Calculated properties

- gas-phase dissociation SbMe2(tBu) → SbMe2 + tBu: r²SCAN-D4//ωB97X-D3(BJ) (remark: not checked against measurements) D_0 1.86 eV
- gas-phase dissociation VH(OEt)3 → V(OEt)3 + H: r²SCAN-D4//ωB97X-D3(BJ) (remark: not checked against measurements) D_0 2.40 eV
- gas-phase dissociation MgH(NEt2) → Mg(NEt2) + H: r²SCAN-D4//ωB97X-D3(BJ) (remark: not checked against measurements) D_0 2.87 eV
- gas-phase dissociation LaCl2(OEt) → LaCl2 + OEt: r²SCAN-D4//ωB97X-D3(BJ) (remark: not checked against measurements; a structure keeps a stray imaginary mode) D_0 4.72 eV
- gas-phase dissociation Si(OMe)3(Me-amd) → Si(OMe)2(Me-amd) + OCH3, Me-amd: N,N'-dimethylacetamidinato: ωB97M-V//ωB97X-D3(BJ) (remark: not checked against measurements) D_0 4.71 eV
- the gas-phase dissociation TiCl4(thf) → TiCl3(thf) + Cl, thf: tetrahydrofuran: B2GP-PLYP-D3(BJ)//ωB97X-D3(BJ) (remark: not checked against measurements) D_0 3.25 eV
- the gas-phase dissociation Co(CO)2(NO)(thf) → Co(CO)2(NO) + THF, thf: tetrahydrofuran: PBE0-D3(BJ)//ωB97X-D3(BJ) (remark: not checked against measurements) D_0 0.73 eV
- gas-phase dissociation MnEt(CO)4 → MnEt(CO)3 + CO: r²SCAN-D4//ωB97X-D3(BJ) (remark: not checked against measurements) D_0 1.67 eV
- the gas-phase dissociation ZrH(iPr)3 → Zr(iPr)3 + H: B2GP-PLYP-D3(BJ)//ωB97X-D3(BJ) (remark: not checked against measurements) D_0 3.25 eV
- gas-phase dissociation MoCp(OH)2 → MoCp(OH) + OH: CCSD(T)//ωB97X-D3(BJ) (remark: not checked against measurements; a ground state's spin is unsure) D_0 3.74 eV
- gas-phase dissociation Ni(CO)2(CNMe) → Ni(CO)(CNMe) + CO, CNMe: methyl isocyanide: CCSD(T)//ωB97X-D3(BJ) (remark: not checked against measurements; some of this molecule's thresholds have a large triples correction) D_0 1.36 eV
- gas-phase dissociation FeCp(CO) → Fe(CO) + Cp: CCSD(T)//ωB97X-D3(BJ) (remark: not checked against measurements; some of this molecule's thresholds have a large triples correction; a ground state's spin is unsure) D_0 4.40 eV
- gas-phase dissociation Ag(Me-amd) → Ag + Me-amd, Me-amd: N,N'-dimethylacetamidinato: CCSD(T)//ωB97X-D3(BJ) (remark: not checked against measurements) D_0 2.02 eV
- gas-phase dissociation Hf(NMe2)3(SMe) → Hf(NMe2)2(SMe) + NMe2: ωB97M-V//ωB97X-D3(BJ) (remark: not checked against measurements) D_0 4.23 eV
- gas-phase dissociation HfCl2(OMe)2 → HfCl(OMe)2 + Cl: CCSD(T)//ωB97X-D3(BJ) (remark: not checked against measurements) D_0 5.32 eV
- the gas-phase dissociation BMe2(dmp) → BMe2 + dmp, dmp: 3-dimethylaminopropyl: ωB97M-V//ωB97X-D3(BJ) (remark: not checked against measurements) D_0 4.98 eV